{"compound": "polar o-phase (Pca21) Hf0.5Zr0.5O2 (011) film with 8 layers of metal ions and vacuum on both sides", "system": "polar axis c, Hf and Zr in alternate planes, with 1 × (NH2⁻ added on the positive face and H⁺ added on the negative face) per 37 Å² cell", "method": "r²SCAN+rVV10", "remark": "not checked against measurements", "effective coordination number in cation layer 7, counted from the positively polarized surface": 6.8, "effective coordination number in cation layer 8, counted from the positively polarized surface": 5.3}
{"compound": "polar o-phase (Pca21) ZrO2 (111) film with 10 layers of metal ions and vacuum on both sides", "system": "polar axis c, with 4 H2O taken up on each face and 1 × (H⁺ taken off on the positive face and H⁺ added on the negative face) per 46 Å² cell", "method": "r²SCAN+rVV10", "remark": "not checked against measurements", "effective coordination number in cation layer 7, counted from the positively polarized surface": 6.8, "effective coordination number in cation layer 8, counted from the positively polarized surface": 6.8, "effective coordination number in cation layer 9, counted from the positively polarized surface": 6.7, "effective coordination number in cation layer 10, counted from the positively polarized surface": 6.7}
{"compound": "polar o-phase (Pca21) HfO2 (011) film with 8 layers of metal ions and vacuum on both sides", "system": "polar axis c, 1×2 cell, with 1 × (OH⁻ added on the positive face and H⁺ added on the negative face) per 74 Å² cell", "method": "r²SCAN+rVV10", "remark": "not checked against measurements", "effective coordination number in cation layer 7, counted from the positively polarized surface": 6.6, "effective coordination number in cation layer 8, counted from the positively polarized surface": 5.3}
{"compound": "8-cation-layer α-Al2O3(0001) slab (corundum, R-3c) in vacuum", "system": "indexed on a 4.8 × 4.8 × 13.0 Å cell, with 2 HF taken up on each face per 20 Å² cell", "method": "r²SCAN+rVV10", "remark": "not checked against measurements; sensitive to the arrangement of H", "CN_eff (cation layer 7 from the higher-E_vac side)": 5.8, "CN_eff (cation layer 8 from the higher-E_vac side)": 5.0}
{"compound": "8-cation-layer CeO2(110) slab (fluorite, Fm-3m) in vacuum", "system": "with 2 HF taken up on each face per 42 Å² cell", "method": "r²SCAN+rVV10", "remark": "not checked against measurements; sensitive to the arrangement of H", "CN_eff (cation layer 7 from the higher-E_vac side)": 7.9, "CN_eff (cation layer 8 from the higher-E_vac side)": 6.5}